First-principles data

RbMgAuS2 (Cmme) by r²SCAN+rVV10 => mean Bader charge (Rb) 0.84 e, mean Bader charge (Mg) 1.67 e, mean Bader charge (Au) -0.06 e, mean Bader charge (S) -1.23 e
La3RhO7 (lanthanum rhodium oxide) (No. 63) by r2SCAN meta-GGA => mean Bader charge (La) 2.15 e, mean Bader charge (Rh) 1.78 e, mean Bader charge (O) -1.18 e
LiTl3In2I6 (lithium thallium indium iodide) (No. 12) by r²SCAN+rVV10 => mean Bader charge (Li) 0.92 e, mean Bader charge (Tl) 0.58 e, mean Bader charge (In) 0.63 e, mean Bader charge (I) -0.65 e
Pb2PdBr6 (lead palladium bromide) (No. 14) by r²SCAN+rVV10 => mean Bader charge (Pb) 1.24 e, mean Bader charge (Pd) 0.47 e, mean Bader charge (Br) -0.49 e
LaMnFeP2 (lanthanum manganese iron phosphide) (No. 119) by r2SCAN meta-GGA => mean Bader charge (La) 1.56 e, mean Bader charge (Mn) 0.70 e, mean Bader charge (Fe) 0.41 e, mean Bader charge (P) -1.34 e
Li2ZnI3Br (No. 31) by r²SCAN+rVV10 => mean Bader charge (Li) 0.89 e, mean Bader charge (Zn) 0.88 e, mean Bader charge (I) -0.64 e, mean Bader charge (Br) -0.73 e
SmNiB4 (samarium nickel boride) (No. 139) by r2SCAN meta-GGA => mean Bader charge (Sm) 1.73 e, mean Bader charge (Ni) -0.09 e, mean Bader charge (B) -0.41 e
La2AuZn (Fm-3m) by r2SCAN meta-GGA => mean Bader charge (La) 1.35 e, mean Bader charge (Au) -1.70 e, mean Bader charge (Zn) -1.00 e
LaCeBr6 (lanthanum cerium bromide) (No. 38) by r²SCAN+rVV10 => mean Bader charge (La) 2.01 e, mean Bader charge (Ce) 1.98 e, mean Bader charge (Br) -0.66 e
CaBiRuO6 (calcium bismuth ruthenium oxide) (No. 163) by r2SCAN meta-GGA => mean Bader charge (Ca) 1.67 e, mean Bader charge (Bi) 2.53 e, mean Bader charge (Ru) 2.16 e, mean Bader charge (O) -1.06 e
YZnAl4 intermetallic (No. 63) by r2SCAN meta-GGA => mean Bader charge (Y) 1.48 e, mean Bader charge (Zn) -1.80 e, mean Bader charge (Al) 0.08 e
Hf3Zr3NbN8 (hafnium zirconium niobium nitride) (No. 166) by r2SCAN meta-GGA => mean Bader charge (Hf) 2.21 e, mean Bader charge (Zr) 2.05 e, mean Bader charge (Nb) 2.11 e, mean Bader charge (N) -1.86 e
SrMgAu2Ga intermetallic (No. 119) by r2SCAN meta-GGA => mean Bader charge (Sr) 1.44 e, mean Bader charge (Mg) 1.53 e, mean Bader charge (Au) -1.53 e, mean Bader charge (Ga) 0.10 e
Ca3Pt2In2 intermetallic (No. 57) by r2SCAN meta-GGA => mean Bader charge (Ca) 1.38 e, mean Bader charge (Pt) -1.68 e, mean Bader charge (In) -0.39 e
MgCoSi (magnesium cobalt silicide) (No. 62) by r2SCAN meta-GGA => mean Bader charge (Mg) 1.62 e, mean Bader charge (Co) -0.99 e, mean Bader charge (Si) -0.62 e
Au8Zn2Sn intermetallic (No. 12) by r2SCAN meta-GGA => mean Bader charge (Au) -0.28 e, mean Bader charge (Zn) 0.70 e, mean Bader charge (Sn) 0.80 e
Ba2Sc2O5 (Pnma) by r2SCAN meta-GGA => mean Bader charge (Ba) 1.53 e, mean Bader charge (Sc) 2.02 e, mean Bader charge (O) -1.42 e
Pd2Bi5 (C2/c) by r²SCAN+rVV10 => mean Bader charge (Pd) -0.53 e, mean Bader charge (Bi) 0.21 e
Ca4Mg3In (R-3m) by r2SCAN meta-GGA => mean Bader charge (Ca) 1.23 e, mean Bader charge (Mg) -0.93 e, mean Bader charge (In) -2.13 e
HfZrPd4Ga2 intermetallic (No. 187) by r2SCAN meta-GGA => mean Bader charge (Hf) 1.84 e, mean Bader charge (Zr) 1.79 e, mean Bader charge (Pd) -1.06 e, mean Bader charge (Ga) 0.30 e
RaNb2O6 (radium niobium oxide) (No. 14) by r2SCAN meta-GGA => mean Bader charge (Ra) 1.71 e, mean Bader charge (Nb) 2.85 e, mean Bader charge (O) -1.23 e
Ni2TiGe (nickel titanium germanide) (No. 194) by r2SCAN meta-GGA => mean Bader charge (Ni) -0.65 e, mean Bader charge (Ti) 1.49 e, mean Bader charge (Ge) -0.19 e
VCo2Ga3 intermetallic (No. 123) by r2SCAN meta-GGA => mean Bader charge (V) 0.63 e, mean Bader charge (Co) -0.32 e, mean Bader charge (Ga) 0.00 e
EuMg3Ge3 (europium magnesium germanide) (No. 63) by r2SCAN meta-GGA => mean Bader charge (Eu) 1.30 e, mean Bader charge (Mg) 1.53 e, mean Bader charge (Ge) -1.97 e
Pd2As (palladium arsenide) (No. 38) by r2SCAN meta-GGA => mean Bader charge (Pd) -0.07 e, mean Bader charge (As) 0.14 e
RbNaOsO4 (rubidium sodium osmium oxide) (No. 82) by r2SCAN meta-GGA => mean Bader charge (Rb) 0.88 e, mean Bader charge (Na) 0.90 e, mean Bader charge (Os) 2.22 e, mean Bader charge (O) -1.00 e
ScZr2Ni4Si4 (scandium zirconium nickel silicide) (No. 71) by r2SCAN meta-GGA => mean Bader charge (Sc) 1.54 e, mean Bader charge (Zr) 1.63 e, mean Bader charge (Ni) -0.59 e, mean Bader charge (Si) -0.61 e
ordered TaGa1.5Al1.5 (No. 115) by r2SCAN meta-GGA => mean Bader charge (Ta) -0.06 e, mean Bader charge (Ga) -0.64 e, mean Bader charge (Al) 0.69 e
AuGaSe2 (gold gallium selenide) (No. 5) by r²SCAN+rVV10 => mean Bader charge (Au) 0.01 e, mean Bader charge (Ga) 1.06 e, mean Bader charge (Se) -0.53 e
Hf4MnIn intermetallic (No. 15) by r2SCAN meta-GGA => mean Bader charge (Hf) 0.83 e, mean Bader charge (Mn) -1.80 e, mean Bader charge (In) -1.50 e
MnSn2SbO8 (Cmmm) by r²SCAN+U => mean Bader charge (Mn) 1.92 e, mean Bader charge (Sn) 2.63 e, mean Bader charge (Sb) 3.12 e, mean Bader charge (O) -1.29 e
CuSeF (No. 12) by r²SCAN+rVV10 => mean Bader charge (Cu) 0.82 e, mean Bader charge (Se) -0.06 e, mean Bader charge (F) -0.76 e